DFT results

[r²SCAN+rVV10] HfO2(-111) (monoclinic, initially bare) after O → S substitution at 3.1 nm⁻², 1.31 nm² supercell: VBM of the upper half of the slab vs. vacuum = -6.26 eV, local LUMO energy in the slab's upper half (vacuum level as zero) = -3.38 eV
[rev-vdW-DF2//r²SCAN+rVV10] amorphous MoO3, OH coverage 4.1 nm⁻² (native MoOx model), reaction O-H* + HfCp(OMe)3 → O-Hf(C5H5)(OMe)2* + MeOH (HfCp(OMe)3 = (cyclopentadienyl)trimethoxohafnium), surface cell area 1.46 nm² (remark: not checked against measurements; one patch of a glass that a learned potential made): ΔE, separated reactants → separated products = -0.88 eV, reaction energy between isolated reactants and isolated products, surface annealed = -1.09 eV
[rev-vdW-DF2] SiHOC(CH3)(CHC(CH3)(O))* → acac* + SiH* on the Si-terminated PtSi(011) surface (b < a < c), acac: acetylacetonate (remark: this method missed its lab check; a much lower path may exist): E_TS − E_IS, with the adsorbed reactant as initial state = 1.55 eV
[ωB97X-D3(BJ)] gaseous BH2(PH3), name: dihydrido(phosphine)boron: center–ligand internuclear distance R(B–H) = 1.192 Å, distance between B and P = 1.848 Å, bond angle ∠(H–B–H) = 127 degrees, angle H-B-P = 116 degrees
[scalar-relativistic r²SCAN] free pair of neutral potassium and molybdenum atoms, lowest state found, positive when the dipole vector (− to +) points toward Mo: dipole moment function μ(R) at R = 1.2 Å = 0.72 D, dipole moment function μ(R) at R = 1.3 Å = 0.47 D, dipole moment function μ(R) at R = 1.4 Å = 0.03 D, dipole moment function μ(R) at R = 1.5 Å = -0.66 D, dipole moment function μ(R) at R = 1.6 Å = -1.28 D, dipole moment function μ(R) at R = 1.8 Å = -5.54 D
[harmonic transition-state theory on rev-vdW-DF2] reaction Rh(CH3C(O)CHC(CH2)O)(acac)2* → Rh(acac)2* + CH3C(O)CHC(CH2)O* on Si-terminated MnP-type RhSi(011) (axes b < a < c), acac: acetylacetonate (remark: this method missed its lab check on barriers; the barrier may be too low, as DFT didn't follow the whole path; the saddle is mainly another motion than the bond's breaking): 200 °C forward rate constant, log10(k/s⁻¹) = 0.6, 300 °C forward rate constant, log10(k/s⁻¹) = 2.8, 400 °C forward rate constant, log10(k/s⁻¹) = 4.3, log10 k_b (s⁻¹ per site, unit coverages) at 300 °C = -11.9
[HSE06] rhombohedral barium titanium oxide [R3m, #160], Cu at an interstitial site, using elemental reference phases for the atomic chemical potentials (remark: a lower state may be missing; not checked against measurements): ΔH_f (E_F = E_VBM + E_g/2) = 2.76 eV, preferred defect charge q with the electron chemical potential at mid-gap = 2 e, formation energy at the VBM for charge state +3 = -2.77 eV, formation energy at the VBM for charge state +2 = -1.53 eV, formation energy at the VBM for charge state +1 = 1.15 eV
[r2SCAN] aluminum on the Co sublattice at the Σ11 (113)[1-10] symmetric tilt grain boundary in fluorite CoSi2, 2.13 at/nm² of solute: nearest-neighbour Al–Si spacing (minimum) = 2.48 Å, nearest-neighbour Al–Co spacing (minimum) = 2.52 Å, additional expansion perpendicular to the boundary plane vs. the clean boundary = 0.17 Å
[RPBE//r²SCAN+rVV10] Si(100)(2×1)-H (one H atop each dimer atom) with 5.1 Cl per nm² substituted for H, removal of one surface atom as SiCl2(g), 1.18 nm² supercell (remark: not checked against measurements; an upper bound): lowest removal energy found among the sites, with any ligands supplied by the surface = 4.14 eV
[HSE06 on r²SCAN+rVV10 geometries] planar-constrained hexagonal h-GaN with 25% of the cations replaced by Zn and 12.5% by Nb, fully relaxed Ga30Zn12Nb6N48 supercell, one special quasi-random structure (remark: not checked against measurements): energy referenced to the wurtzite polymorph = 280.1 meV per formula unit
[harmonic transition-state theory on rev-vdW-DF2] EtCp–SiCl3 bond scission in adsorbed cyclo[C(CH2CH3)(SiCl3)CHCHCHCH] on Ni/Si-terminated NiSi(111) (both fragments adsorbed) (remark: this method missed its lab check on barriers; a lower path, on which other bonds change too, may exist): 200 °C forward rate constant, log10(k/s⁻¹) = -3.8, 300 °C forward rate constant, log10(k/s⁻¹) = -0.3, 400 °C forward rate constant, log10(k/s⁻¹) = 2.1, log10 k_b (s⁻¹ per site, unit coverages) at 300 °C = -12.1, log10 of the reaction probability per gas-surface collision at 300 °C = -5.1
[scalar-relativistic r²SCAN] free pair of neutral lanthanum and tantalum atoms, lowest-energy state found, ratio of the interatomic potential to the unscreened nuclear repulsion (remark: not checked against measurements; r2SCAN's free La atom has a configuration that isn't the lowest in CCSD(T); lacks spin-orbit coupling, which matters here): Coulomb screening factor for atoms 1.1 Å apart = 0.00351, Coulomb screening factor for atoms 1.2 Å apart = 0.00246, Coulomb screening factor for atoms 1.3 Å apart = 0.00170, Coulomb screening factor for atoms 1.4 Å apart = 0.00116, Coulomb screening factor for atoms 1.5 Å apart = 0.000767, Coulomb screening factor for atoms 1.6 Å apart = 0.000478
[rev-vdW-DF2] Hf(NEtMe)4 adsorbed on bare β-Mo2N(001), coverage 0.69 × 10¹⁴ cm⁻², molecular state (remark: the surface is metastable, as it has a lower form): shortest Hf-Mo bond length between adsorbate and surface = 2.94 Å
[PBE0-D3(BJ)//ωB97X-D3(BJ)] gas-phase ligand exchange between IrCl(CO)3 and Zn(C2H5)2 to form Ir(C2H5)(CO)3 and Zn(C2H5)Cl (remark: not checked against measurements): activation enthalpy at 298 K relative to the separated reactants on the singlet surface = -17.9 kJ mol⁻¹
[r2SCAN] am-In2O3, O atom (bonded to 3 In; 3.10 Å from the defect) at an O vacancy (charge +2; the missing O was bonded to 4 In; nearest metals In at 2.1 Å, In at 2.2 Å, In at 2.3 Å, In at 2.7 Å and In at 3.5 Å) (remark: not checked against measurements; a learned potential made the glass; the structure isn't a minimum in HSE06; includes a lasting rearrangement of the glass; without the cell's charged background, about 0.2 eV higher per unit of positive charge; with the core hole its sign may differ): O 1s BE shift (initial state only) vs. mean O BE of the defect-free film = -0.08 eV, initial-state oxygen 1s core-electron binding energy minus that of the same atom without the defect = -0.05 eV
[ωB97M-V/SMD//B3LYP-D4] the fourth transition state in the aqueous oxidation of the Ge-Si bond of Ge(OH)3-SiH3 (a cluster model of SiGe) by peracetic acid, 3 further explicit waters, etchant at 1 mol/L, multistep oxidation; at this point: Ge-O forms, O-O breaks and H transfer: Ge–Si(leaving group) Wiberg bond index = 0.13, intrinsic atomic orbital (IAO) charge on the Ge center = 0.97 e, intrinsic atomic orbital (IAO) charge of the departing silicon = 0.95 e, Ge-O Wiberg bond order (forming bond) = 0.23
[ωB97M-V//ωB97X-D3(BJ)] gaseous FeCp(SiH3)(CO)⁺, doublet, rearranged, cation of: carbonyl(cyclopentadienyl)(silyl)iron (remark: a ground state's spin is unsure): E_el(quartet) − E_el(doublet) = 0.10 eV
[r²SCAN+rVV10//rev-vdW-DF2] decomposition of surface-bound AlH(CH3)2 to surface-bound AlH(CH3) and CH3 on aluminum-terminated Al3Ti(110) (remark: the same calculation in rev-vdW-DF2 missed its lab check; no saddle was found on the path; the top lies below the separated reactants or products): activation energy along the proposed path, from the adsorbed reactant = 0.00 eV, energy of the highest point on the proposed path relative to the gas-phase reactant = -1.71 eV
[transition-state theory on r²SCAN+rVV10] AlN in non-crystalline form, one He atom, at the diffusion-path bottleneck for a single cell, surrounding ring of 4 Al and 4 N, nearest atom of the undisturbed glass 1.69 Å from the centre, closest gas–glass pair He–Al at 1.82 Å (remark: not checked against measurements; a learned potential made the glass; uncertain by an order of magnitude or more; a real film may be far more permeable): log10 P at 25 °C for that cell (dilute-gas permeability P in mol/(m·s·Pa)) = -51.4, log10 P at 200 °C for that cell (dilute-gas permeability P in mol/(m·s·Pa)) = -37.4, log10 P at 400 °C for that cell (dilute-gas permeability P in mol/(m·s·Pa)) = -30.3
[transition-state theory on r²SCAN+rVV10] SiOCH, modeled as methylated amorphous SiO2 with 2.8 Si-CH3 and 1.4 OH per nm², reaction [C2H3O2]* + RuCp2 → C5H5* + [C2H3O2]Ru(C5H5) (RuCp2 = bis(cyclopentadienyl)ruthenium) at a full inhibitor layer of acetic acid (bound by AcOH + OH* → C2H3O2* + H2O; 0.7 per nm²), 1.45 nm² slab cell, gas phase at 10 Pa (remark: not checked against measurements; a higher saddle may lie on the way; from a constrained structure, not a true saddle; one patch of a glass that a learned potential made; the by-product is still bonded; the slab may have a lower form; with estimated vibrations): log10 of net reaction events per site per second at 150 °C, disregarding competing reactions = -36.6, log10 of net reaction events per site per second at 250 °C, disregarding competing reactions = -29.7, log10 of net reaction events per site per second at 350 °C, disregarding competing reactions = -25.0
[rev-vdW-DF2] SiF4 adsorbed on the Ir(211) surface precovered with 16.4 × 10^14 Si atoms/cm², supercell area of 1.09 nm² (remark: this method missed its lab check on clean surfaces; the surface itself rearranges; the layer rearranges into a lower form than its reference; the layer is metastable): adsorbate binding energy (negative = attractive) = -0.50 eV, ΔΔE_ads vs. clean surface (positive = weaker binding) = -0.26 eV
[scalar-relativistic ωB97M-V] free pair of neutral neon and lanthanum atoms, lowest-lying state found, classical elastic scattering, repulsive part of the interaction, vs. relative kinetic energy (remark: not checked against measurements): cross section for momentum transfer at an energy of 100 eV = 3.50 Å², cross section for momentum transfer at an energy of 300 eV = 2.09 Å², cross section for momentum transfer at an energy of 1000 eV = 1.06 Å², cross section for momentum transfer at an energy of 3000 eV = 0.497 Å²
[PBEsol on HSE06 geometries] beta-silicon nitride, Y on the Si site, charge 0, spin 1/2, about Cs symmetry, nucleus: Si with 4 N at 1.71 to 1.75 Å, 1.73 Å from the atom with the most spin (remark: the isotropic part lacks core polarization): isotropic hyperfine interaction with the ²⁹Si nucleus = 17.1 MHz, ²⁹Si anisotropic HFCC A_aniso (A∥ = A_iso + 2A_aniso) = -0.21 MHz
[binary-encounter-Bethe (BEB) theory on Hartree-Fock orbitals with an ωB97M-V threshold] gaseous Si(SH)2, name: bis(sulfanyl)silicon (remark: not checked against measurements): total electron ionization cross section at 10 eV = 0.231 Å², total electron ionization cross section at 12 eV = 1.07 Å², total electron ionization cross section at 15 eV = 2.85 Å², total electron ionization cross section at 20 eV = 5.78 Å², total electron ionization cross section at 30 eV = 9.20 Å², total electron ionization cross section at 50 eV = 11.3 Å²